Task: estimate the r2SCAN+rVV10 result for CdIn₂SnN₄ (Pmn2₁, no. 31).
Answer: bulk modulus 140 GPa

Q: What does r2SCAN+U+rVV10 give for TaVO₅ (Cc, no. 9) (remark: without LO-TO splitting)?
A: The top optical phonon is 974 cm-1.

Q: What does DFT (r2SCAN) give for the (110) face of Fe₂NiBe₂Ga (P4/mmm, no. 123)?
A: The surface energy is 2.08 J/m2.

Q: What does DFT (PBEsol) give for ZnGa₃Al₃ (R3, no. 146)?
A: The shear modulus is 10 GPa and the Young's modulus is 29 GPa.

Q: What does DFT (r2SCAN) give for Na2MgSc4Si8O24 (C2/m)?
A: The net moment is 0.00 μB/atom.

Task: estimate the DFT (r2SCAN) result for Lu₃O₄Br (Cmcm, no. 63).
Answer: net moment 0.00 μB/atom

Task: estimate the DFT (r2SCAN) result for In₂GaAlSiTe₄ (P1, no. 1).
Answer: net moment 0.00 μB/atom

Task: estimate the DFT (r2SCAN) result for the (012) face of Sn₂Ge₃PI (Fdd2, no. 43).
Answer: surface energy 0.35 J/m2

Q: What does DFT (r2SCAN) give for DyMg₇ (Cmcm, no. 63)?
A: The shear modulus is 20.9 GPa and the Young's modulus is 53.6 GPa.

Q: What does the bands' velocities (r2SCAN, with PBEsol's spin-orbit correction) give for Hf2TiN (Immm)?
A: The plasma energy in r2SCAN, with any correction for spin-orbit coupling is 3.61 eV.

Q: What does Boltzmann equation in r2SCAN+rVV10 give for LaAgSe₂ (P4̄2₁m, no. 113)?
A: The share of the lattice thermal conductivity that is tunnelling between modes at 300 K by the Boltzmann equation in r2SCAN is 18.92 %, the ratio of the best direction's lattice thermal conductivity to the worst's at 300 K by the Boltzmann equation in r2SCAN is 1.07, the lattice thermal conductivity in its worst direction at 300 K by the Boltzmann equation in r2SCAN is 0.94 W/(m K), the mean width of the phonons, as a share of their frequency, at 300 K by the Boltzmann equation in r2SCAN is 6.59 % and the mean lattice thermal conductivity at 300 K by the Boltzmann equation in r2SCAN is 0.96 W/(m K).

Q: What does r2SCAN+rVV10 give for AgBi₅Te₂ (R3̄m, no. 166)?
A: The volume is 33.1 Å³/atom.

Q: What does r2SCAN+rVV10 give for the (001) face of ordered Mg₀.₃₇₅Cd₀.₆₂₅Sb (P1, no. 1)?
A: The surface energy is 0.52 J/m2.

Q: What does DFT (r2SCAN) give for Mg₂Fe₃Si₃N₈ (P4̄, no. 81)?
A: The energy of formation is -0.84 eV/atom.

Q: What does DFT (r2SCAN) give for 2H-NbSe₂ (remark: the magnetic order is undecided)?
A: The net moment is 0.30 μB/atom.

Task: estimate the DFT (r2SCAN) result for Li₂LaScHg₂Sb₄ (P3̄m1, no. 164).
Answer: volume 26.7 Å³/atom

Q: What does r2SCAN+U give for CrO(OH) (Pmn2₁, no. 31)?
A: The calculated least direct gap is 3.12 eV.

Task: estimate the DFT (r2SCAN) result for CdIn₂HfN₄ (I4̄2m, no. 121).
Answer: bulk modulus 141 GPa

Q: What does DFT (r2SCAN) give for the (110) face of ScHf₂N₃ (I4/mmm, no. 139)?
A: The work function is 1.88 eV.

Task: estimate the HSEsol result for TmTh₂Pt₂AgPbSn₂ (P3m1, no. 156) (remark: 4f levels left out).
Answer: calculated least direct gap 1.05 eV

Task: estimate the DFT (r2SCAN) result for BeAl₂SiAs₄ (I4̄, no. 82) (temperature: 300).
Answer: lattice thermal conductivity along c at 300 K by the Boltzmann equation in r2SCAN 75.60 W/(m K)

Q: What does DFT (r2SCAN) give for the (110) face of RuTa₂O₆ (P4₂/mnm, no. 136)?
A: The work function is 5.47 eV.

Task: estimate the Meep, on r2SCAN with the gap of HSE06 result for Ba₄IrO₆ (R3̄c, no. 167).
Answer: wire-grid extinction ratio at 248 nm 4.5 dB and wire-grid transmittance at 248 nm 84 %

Task: estimate the an optimally tuned hybrid (PBE-based) result for CsLaS₂ (R3̄m, no. 166).
Answer: tuned share of exact exchange at short range 31.4 % and spread of the Wannier function that it's tuned on 2.70 Å²